rev-vdW-DF2 gives the reaction Ir(Cp)* → Ir* + (Cp)* on Ir(111) precovered with 3.9 N per nm² (1.03 nm² cell) (remark: DFT didn't follow the whole path) an Ir–C distance in the transition state, breaking bond of 2.30 Å, an imaginary frequency of the transition state (magnitude, rigid slab) of 82 cm^-1, a net adsorbate charge at the transition state from Bader analysis of 0.25 e and a ZPVE correction to the forward barrier height of -0.10 eV.